Calculated properties

compound & symmetry & functional & result \\
\hline
B2 Ce3 N3 Ni2 & No. 139 & DFT (r2SCAN) & n(B 2p) per atom summed over filled states 2.2; band center ε_2p − E$_{F}$ of occupied B states -4.24 eV; n(N 2p) per atom summed over filled states 3.8; band center ε_2p − E$_{F}$ of occupied N states -3.87 eV \\
Au4 Si2 Sr3 & No. 12 & DFT (r2SCAN) & n(Au 5d) per atom summed over filled states 9.7; band center ε_5d − E$_{F}$ of occupied Au states -4.81 eV; n(Si 3p) per atom summed over filled states 3.6; band center ε_3p − E$_{F}$ of occupied Si states -2.41 eV \\
Cu3 Hf1 & No. 59 & DFT (r2SCAN) & n(Hf 5d) per atom summed over filled states 3.4; band center ε_5d − E$_{F}$ of occupied Hf states -2.75 eV; n(Cu 3d) per atom summed over filled states 9.7; band center ε_3d − E$_{F}$ of occupied Cu states -3.46 eV \\
Ba3SnSb2O9 & P-3m1 & DFT (r2SCAN) & n(Ba 5p) per atom summed over filled states 5.9; band center ε_5p − E$_{F}$ of occupied Ba states -13.67 eV; n(Sn 5s) per atom summed over filled states 0.7; band center ε_5s − E$_{F}$ of occupied Sn states -8.42 eV; n(Sn 5p) per atom summed over filled states 0.9; band center ε_5p − E$_{F}$ of occupied Sn states -6.71 eV \\
YPdAuSi2 & I-4m2 & DFT (r2SCAN) & n(Y 4d) per atom summed over filled states 2.1; band center ε_4d − E$_{F}$ of occupied Y states -2.78 eV; n(Pd 4d) per atom summed over filled states 9.3; band center ε_4d − E$_{F}$ of occupied Pd states -3.72 eV; n(Au 5d) per atom summed over filled states 9.5; band center ε_5d − E$_{F}$ of occupied Au states -5.88 eV \\
Au2 Ni1 Pt1 Sn6 & No. 14 & DFT (r2SCAN) & n(Sn 5s) per atom summed over filled states 1.6; band center ε_5s − E$_{F}$ of occupied Sn states -7.15 eV; n(Sn 5p) per atom summed over filled states 2.5; band center ε_5p − E$_{F}$ of occupied Sn states -3.37 eV \\
C2 Mg1 O6 Pb1 & No. 148 & DFT (r2SCAN) & n(Pb 6s) per atom summed over filled states 2.0; mean energy of the filled lead 6s states measured from the valence band edge -5.21 eV; n(Pb 6p) per atom summed over filled states 0.8; mean energy of the filled lead 6p states measured from the valence band edge -3.77 eV; n(C 2p) per atom summed over filled states 1.4; mean energy of the filled carbon 2p states measured from the valence band edge -6.26 eV \\
La3InTe2 & Immm & r2SCAN+rVV10 & n(La 5d) per atom summed over filled states 2.1; band center ε_5d − E$_{F}$ of occupied La states -2.30 eV; n(La 4f) per atom summed over filled states 0.1; band center ε_4f − E$_{F}$ of occupied La states -1.94 eV; n(In 5s) per atom summed over filled states 1.3; band center ε_5s − E$_{F}$ of occupied In states -5.03 eV \\
Ag2 La3 Si4 Zn2 & No. 71 & DFT (r2SCAN) & n(La 5d) per atom summed over filled states 2.3; band center ε_5d − E$_{F}$ of occupied La states -2.53 eV; n(La 4f) per atom summed over filled states 0.2; band center ε_4f − E$_{F}$ of occupied La states -1.92 eV; n(Ag 4d) per atom summed over filled states 9.7; band center ε_4d − E$_{F}$ of occupied Ag states -5.72 eV \\
Cl1 Cu1 Nb1 O3 & No. 2 & r2SCAN+U & n(Cl 3p) per atom summed over filled states 5.5; mean energy of the filled chlorine 3p states measured from the valence band edge -2.03 eV \\
Ba2 O6 Pu1 Ta1 & No. 12 & r2SCAN+U & n(Ta 5d) per atom summed over filled states 2.3; mean energy of the filled tantalum 5d states measured from the valence band edge -5.52 eV; n(O 2p) per atom summed over filled states 5.0; mean energy of the filled oxygen 2p states measured from the valence band edge -4.09 eV \\
Br8 Na6 Ti1 & No. 166 & r2SCAN+U+rVV10 & n(Ti 3d) per atom summed over filled states 2.6; mean energy of the filled titanium 3d states measured from the valence band edge -1.03 eV; n(Br 4p) per atom summed over filled states 5.7; mean energy of the filled bromine 4p states measured from the valence band edge -3.35 eV \\
Ag1 Ga3 Mg6 & No. 11 & DFT (r2SCAN) & n(Ag 4d) per atom summed over filled states 9.9; band center ε_4d − E$_{F}$ of occupied Ag states -5.57 eV; n(Ga 4s) per atom summed over filled states 1.6; band center ε_4s − E$_{F}$ of occupied Ga states -6.15 eV; n(Ga 4p) per atom summed over filled states 3.1; band center ε_4p − E$_{F}$ of occupied Ga states -2.96 eV \\
Al10 Fe2 Yb1 & No. 63 & DFT (r2SCAN) & n(Yb 5d) per atom summed over filled states 2.3; band center ε_5d − E$_{F}$ of occupied Yb states -3.33 eV; n(Yb 4f) per atom summed over filled states 13.7; band center ε_4f − E$_{F}$ of occupied Yb states -0.41 eV; n(Fe 3d) per atom summed over filled states 7.1; band center ε_3d − E$_{F}$ of occupied Fe states -1.67 eV \\
lecontite (NH$_{4}$NaSO$_{4}$·2H$_{2}$O) & - & r2SCAN+rVV10 & n(O 2p) per atom summed over filled states 5.0; mean energy of the filled oxygen 2p states measured from the valence band edge -2.65 eV \\
Mn1 S3 Y1 & No. 62 & DFT (r2SCAN) & n(Y 4d) per atom summed over filled states 1.8; n(Mn 3d) per atom summed over filled states 5.3; band center ε_3d − E$_{F}$ of occupied Mn states -3.55 eV; n(S 3p) per atom summed over filled states 4.8; band center ε_3p − E$_{F}$ of occupied S states -3.48 eV \\